## V3Mn2Al2 in R-3m
r2SCAN results
shear modulus: 95.5 GPa
Young's modulus of elasticity: 225 GPa
Poisson's ratio: 0.18
density: 5.51 g cm⁻³
K: 115 GPa
A^U: 0.38

## CuTeF6 in C2/c
r2SCAN results
average electron effective mass: 7.00 m_0

## Ba4CrTa3O12 in Im-3m
r2SCAN+U results
magnetization: 0.043 T
spin polarization ratio at the Fermi level: -94 %

## Sc2NiPdC in P4/mmm
r2SCAN results
spectral width of the indefinite-permittivity range: 0.00 eV
average interband ε₂ between 800 and 2500 nm: 28

## Rb3NaTiO4 in P21/c
r2SCAN results
energy above the hull (EAH): 0.0 meV per atom
cohesion energy: 4.41 eV atom⁻¹
density: 3.78 g cm⁻³

## Ca3La2Ir2 in C2/m
r2SCAN results
D(EF) with spin-orbit interaction: 0.42 per eV per atom
cohesive energy with SOC: 4.29 eV atom⁻¹

## Li2SrZrCl8 in P-1
r2SCAN+rVV10 results
avg. Bader vol. (Li): 3.7 Å3
avg. Bader vol. (Sr): 19.4 Å3
avg. Bader vol. (Zr): 11.6 Å3
avg. Bader vol. (Cl): 33.9 Å3

## La5Cu2Ga5 in C2/m
r2SCAN results
maximum ρλ over the transport axes: 42.4 ×10⁻¹⁶ Ω m²

## SrCa2Cu2 in P4/mbm
r2SCAN results
maximum ρλ over the transport axes: 22.7 ×10⁻¹⁶ Ω m²

## MnCrTe4 in P2/m
r2SCAN+rVV10 results
stiffness matrix element C46: -7.8 GPa

## C34H30N4O2 in P-1
r2SCAN+rVV10 results
E(VB) − E(VB−1): 0.05 eV

## La2Au3Ge5 in Ibam
r2SCAN results
mean atomic volume: 21 Å³ per atom